Calculated properties

r²SCAN+rVV10 run on La4PdPtN4 (Cmmm) (remark: doubtful: the gap is so narrow that the bands may be crossed or inverted) finished: calculated Eg^dir = 0.101 eV
GW (G0W0 from PBE) run on C7H3F2N (P21/m), at 1 GPa finished: calculated energy band gap = 5.65 eV
PET-OMat-S (machine-learned potential) run on ZnCdGe2As4 (P1) finished: atomic volume = 24.9 Å³/atom
DFT (r2SCAN) run on WTiCo8Al2 (P3m1) (remark: doubtful) finished: formation enthalpy = -0.13 eV per atom
DFT-PBEsol run on CoNi5 (P-62m) finished: transverse sound velocity vt of the polycrystalline aggregate = 3.193 km s⁻¹, Debye temperature derived from elastic moduli = 487.6 K
HSE06+D3 run on carbon monoxide (Pnma), under an applied pressure of 2 GPa finished: maximum distance from O to its first-shell neighbors = 1.131 Å, volume change = -23.75 %
mBJ run on stannic fluoride (C2/c), under an applied pressure of 1 GPa (remark: doubtful) finished: mh* (harmonic average over directions) = 4.195 m0
PET-OMAD-S (machine-learned potential) run on Pb5S2Se2Te (C2/m) finished: formation enthalpy = -0.49 eV per atom